DFT results

MACE-MPA-0 (machine-learned potential) predicts that cubic lutetium pyrosilicate (Lu2Si2O7) [Fd-3m] has an enthalpy of formation of -3.3 eV atom⁻¹.
GGA-PBEsol predicts that hexagonal Co6SiGe2 [P-62m] has an enthalpy of formation of -0.2 eV atom⁻¹.
HSE06 gives tetragonal Lu4Ir2AgAuC2 [I4/mmm] (remark: doubtful: it includes the strain energy of another functional's geometry) an enthalpy of formation of -0.7 eV atom⁻¹.
optB88-vdW predicts that orthorhombic W2IrRh5 [Amm2] (remark: doubtful: it includes the strain energy of another functional's geometry) has an enthalpy of formation of -0.3 eV atom⁻¹.